Computed values

alpha-quartz SiO$_{2}$ in P3$_{2}$21, trigonal, Ge on the Si site neighboring a F interstitial, charge 0, spin 1/2, about C1 symmetry, nucleus: O with 2 Si at 1.60 to 1.63 Å, 2.45 Å from the atom with the most spin
functional: PBEsol on HSE06 geometries
remark: HSE06, which gave the structure, may spread the hole too far
¹⁷O isotropic hyperfine coupling constant: 0.63 MHz
anisotropic ¹⁷O hyperfine coupling constant b (A∥ = a + 2b): -9.94 MHz
oxygen-17 quadrupole coupling constant (QCC): -4.52 MHz
spin density integrated over the atom's Voronoi cell: 0.057 electrons

O-site F dopant in a-InGaZnO$_{4}$, where the host O atom was bonded to Ga at 1.86 and 1.90 Å, to Zn at 2.06 Å and to In at 2.29 Å
functional: HSE06 (relaxed in HSE06)
remark: a learned potential made the glass; not checked against measurements; one site in one model
energy of reaction of ½F$_{2}$ with the oxygen vacancy of charge 0 to give a filled site of charge +1 (Fermi level at the bottom of the conduction band, negative if energetically favourable): -4.44 eV
energy of reaction of ½F$_{2}$ with the oxygen vacancy of charge +2 to give a filled site of charge +1 (Fermi level at the bottom of the conduction band, negative if energetically favourable): -4.12 eV